Q: What does r2SCAN give for ErCd2 in P6/mmm (remark: 4f moments left out)?
A: The total magnetic moment per atom is 0.00 μB/atom.